DFT results

hexagonal GaAlSe2 in P-6m2 by r2SCAN+D3(BJ) → calculated band gap 1.45 eV
Ga4Al4Sb5As3 in P3m1, -1.5% biaxial strain in the (11-20) plane by DFT-r2SCAN → calculated band gap 0.00 eV
cubic Ag6Bi2SC4O16 in Fd-3 by DFT-HSE06 → calculated band gap 0.00 eV
orthorhombic NiSeO4 in Cmcm by DFT-r2SCAN (remark: not the ground state) → calculated band gap 2.04 eV
LiZrRhPb in F-43m by DFT-r2SCAN → calculated band gap 1.35 eV
C10H10F4N2Zn in P21/c by HSE06+D3(BJ) → calculated band gap 3.79 eV
Hf2TiS2Se4 in P3m1 by r2SCAN+D3(BJ) (remark: doubtful: the gap is so narrow that the bands may be crossed or inverted) → calculated band gap 0.12 eV
SnZnSe2, 2D sheet, under an in-plane biaxial strain of +3.6% by HSE06@PBE → calculated band gap 1.45 eV
tetragonal TiCoIrAl in P4222, keeping the TiCoNiAl lattice by DFT-PBEsol → calculated band gap 0.00 eV
monoclinic C18H8N4O2 in P21/c, pressure: 1 GPa by LAK → calculated band gap 1.55 eV
orthorhombic SrCu2O3 in Pmmn, pressure: 20 GPa by DFT-HSE06 → calculated band gap 0.00 eV
tetragonal Au2AsPS8 in P-4 by DFT (LDA) → calculated band gap 0.56 eV